Calculated properties

| compound | space group | method | result |
|---|---|---|---|
| Y3PdAgAuIn3 | No. 174 | DFT-r2SCAN | first-neighbor distance r(Ag–In) 2.82 angstrom; first-neighbor distance r(Pd–In) 2.88 angstrom; first-neighbor distance r(Au–In) 2.93 angstrom; first-neighbor distance r(Y–Pd) 3.01 angstrom |
| Mo3Al4Si2 | No. 5 | DFT-r2SCAN | first-neighbor distance r(Mo–Si) 2.55 angstrom; first-neighbor distance r(Al–Si) 2.56 angstrom; first-neighbor distance r(Mo–Al) 2.58 angstrom; dNN(Al–Al) 2.59 angstrom |
| Sr2ZnHfS5 | No. 36 | DFT-r2SCAN | first-neighbor distance r(Zn–S) 2.24 angstrom; first-neighbor distance r(Hf–S) 2.47 angstrom; first-neighbor distance r(Sr–S) 2.93 angstrom |
| CuMgMn3O8 | No. 12 | r2SCAN+U | first-neighbor distance r(Mn–O) 1.89 angstrom; first-neighbor distance r(Cu–O) 1.96 angstrom; first-neighbor distance r(Mg–O) 2.08 angstrom |
| AgAu2Sn8 | C2/m | DFT-r2SCAN | first-neighbor distance r(Au–Sn) 2.83 angstrom; first-neighbor distance r(Ag–Sn) 2.90 angstrom |
| MgNiCo5O12 | P1 | r2SCAN+U+rVV10 | first-neighbor distance r(Co–O) 1.83 angstrom; first-neighbor distance r(Ni–O) 1.85 angstrom; first-neighbor distance r(Mg–O) 2.09 angstrom |
| Ti2NbMn3 | No. 123 | DFT-r2SCAN | first-neighbor distance r(Ti–Mn) 2.58 angstrom; first-neighbor distance r(Nb–Mn) 2.63 angstrom |
| CaPd4Ag8 | No. 139 | DFT-r2SCAN | first-neighbor distance r(Pd–Ag) 2.71 angstrom; first-neighbor distance r(Ca–Ag) 3.22 angstrom |
| YAgGe2 | No. 123 | DFT-r2SCAN | first-neighbor distance r(Ag–Ge) 3.01 angstrom; first-neighbor distance r(Y–Ge) 3.01 angstrom |
| K2B10O14(OH)4·H2O | No. 2 | DFT-r2SCAN | first-neighbor distance r(H–O) 0.97 angstrom; first-neighbor distance r(B–O) 1.34 angstrom; first-neighbor distance r(K–O) 2.62 angstrom |
| Hf3Ti3GeSi2 | P-62m | DFT-r2SCAN | first-neighbor distance r(Ti–Ge) 2.55 angstrom; first-neighbor distance r(Ti–Si) 2.66 angstrom; first-neighbor distance r(Hf–Si) 2.80 angstrom |
| Zr3Pd2PtZn3 | No. 189 | DFT-r2SCAN | first-neighbor distance r(Pt–Zn) 2.60 angstrom; first-neighbor distance r(Pd–Zn) 2.65 angstrom; first-neighbor distance r(Zr–Pd) 2.82 angstrom |
| Na4NiU3N8 | No. 12 | DFT-r2SCAN | first-neighbor distance r(Ni–N) 2.05 angstrom; first-neighbor distance r(U–N) 2.09 angstrom; first-neighbor distance r(Na–N) 2.35 angstrom |
| KBBr4 | No. 31 | r2SCAN+rVV10 | first-neighbor distance r(B–Br) 2.03 angstrom; first-neighbor distance r(K–Br) 3.19 angstrom |
| Ti5O9 | P-1 | r2SCAN+U | first-neighbor distance r(Ti–O) 1.82 angstrom |
| CsErS2 | No. 194 | r2SCAN+rVV10 | first-neighbor distance r(Er–S) 2.74 angstrom; first-neighbor distance r(Cs–S) 3.44 angstrom |